{"formula": "RhPd₂CdPb₂", "sg": "Cmmm, orthorhombic", "xc": "PBEsol", "phonon-limited resistivity at 300 K along the best direction [μΩ cm]": 4.16, "ratio of the highest to the lowest resistivity by direction": 8.71, "resistivity at 300 K of a square wire 8 nm wide [μΩ cm]": 8.9}
{"formula": "RbSeO₂F", "sg": "Pc, monoclinic", "xc": "HSE06", "theoretical band gap [eV]": 4.15}
{"formula": "B8S15", "sg": "Cm", "xc": "HSE06", "theoretical band gap [eV]": 3.35}
{"formula": "LaSbO₂Cl₂", "sg": "Cm, monoclinic", "xc": "r2SCAN", "density [g/cm³]": 5.07, "energy above competing phases [meV/atom]": 21, "cohesive energy [eV/atom]": 4.85}
{"formula": "NaLi₂BrCl₂", "sg": "Cmc2₁, orthorhombic", "xc": "r2SCAN", "theoretical band gap [eV]": 5.63}
{"formula": "Zr5Rh3N", "sg": "P63/mcm", "xc": "a learned potential, quasi-harmonic to first order, on a structure that the potential relaxed and DFT didn't", "mean linear thermal expansion at 300 K by a learned potential [10⁻⁶/K]": 9.0, "mean linear thermal expansion from 300 to 1000 K by a learned potential [10⁻⁶/K]": 9.4, "mean Grüneisen parameter at 300 K by a learned potential": 2.04, "thermal pressure coefficient at 300 K by a learned potential [MPa/K]": 4.64, "thermal expansion along a at 300 K by a learned potential [10⁻⁶/K]": 5.0, "thermal expansion along b at 300 K by a learned potential [10⁻⁶/K]": 5.0}
{"formula": "La₂O₂(C₄O₄)", "sg": "C2/m, monoclinic", "xc": "HSE06, on the structure from r2SCAN, of the electrons alone, at long wavelengths", "birefringence in HSE06": 0.286, "refractive index in HSE06": 1.889}
{"formula": "Sr₃Ga₂Si₂", "sg": "Immm, orthorhombic", "xc": "r2SCAN", "magnetic moment [μB/atom]": 0.00}
{"formula": "NaAgI₂", "sg": "P3m1, trigonal", "xc": "r2SCAN", "density [g/cm³]": 4.54, "energy above competing phases [meV/atom]": 38, "cohesive energy [eV/atom]": 2.47}
{"formula": "TiGeSi", "sg": "Cmcm, orthorhombic", "xc": "a learned potential, on a structure that the potential relaxed and DFT didn't", "volume by a learned potential, on a structure that it relaxed and DFT didn't [Å³ per atom]": 15.04, "formation energy by a learned potential, on a structure that it relaxed and DFT didn't [eV per atom]": -0.422, "energy above rivals by a learned potential, on a structure that it relaxed and DFT didn't [meV per atom]": 50}
{"formula": "HoNb₂₁O₅₄", "sg": "P2, monoclinic", "xc": "r2SCAN", "density [g/cm³]": 4.67, "energy above competing phases [meV/atom]": 24}
{"formula": "Nb3S4", "sg": "P63/m", "xc": "r2SCAN", "formation energy [eV/atom]": -1.30}
{"formula": "Ca2CdUO6", "sg": "P21/c", "xc": "HSE06", "theoretical band gap [eV]": 3.73}
{"formula": "Ca₅Au₄Te₃", "sg": "P3̄m1, trigonal", "xc": "r2SCAN+rVV10", "width of the clear window above the lowest plasmon [eV]": 0.00, "width of the hyperbolic range of photon energy [eV]": 0.35, "chroma C*": 16, "lightness L*": 62, "redness a*": 12, "yellowness b*": 11}
{"formula": "GdThIr₂H₄", "sg": "Amm2, orthorhombic", "xc": "r2SCAN", "remark": "the magnetic order is undecided", "magnetic moment [μB/atom]": 0.00}
{"formula": "Au₃GaSb₂", "sg": "P6̄2m, hexagonal", "xc": "r2SCAN+rVV10", "mean absorption of a small sphere in water from 700 to 1350 nm [μm² per μm³]": 2.9, "mean absorption of a small sphere in water from 400 to 700 nm [μm² per μm³]": 14.4}
{"formula": "Pb₂Os(CN)₆", "sg": "P3̄, trigonal", "xc": "r2SCAN+rVV10", "formation energy [eV/atom]": 0.13}
{"formula": "LiZn4P3", "sg": "Cm", "xc": "r2SCAN, averaged at 300 K", "mean hole mass [mₑ]": 0.38}
{"formula": "K₃PO₂S₂", "sg": "Pnma, orthorhombic", "xc": "r2SCAN+rVV10", "magnetic moment [μB/atom]": 0.00}
{"formula": "Y2CI", "sg": "P63/mmc", "xc": "PET-OMAD", "rise of pressure for each kelvin at fixed volume and 300 K by a learned potential [MPa/K]": 2.73}
{"formula": "Nd₂TiO₃S₂", "sg": "Immm, orthorhombic", "xc": "r2SCAN, of the electrons alone, at long wavelengths", "refractive index": 2.806, "birefringence": 0.479}
{"formula": "perovskite CaNbO₃", "xc": "r2SCAN", "remark": "the magnetic order is undecided", "largest atomic moment [μB]": 0.13, "magnetisation [T]": 0.00, "size of the spin polarisation at Fermi level [%]": 0.0, "lead of parallel spins over the best other order [meV per magnetic atom]": -2}
{"formula": "Sr₂Ag", "sg": "I4/mmm, tetragonal", "xc": "r2SCAN+rVV10", "exfoliation energy [meV/Å²]": 59.0}
{"formula": "MgPtSn", "sg": "P63mc", "xc": "r2SCAN", "volume [Å³/atom]": 20.0}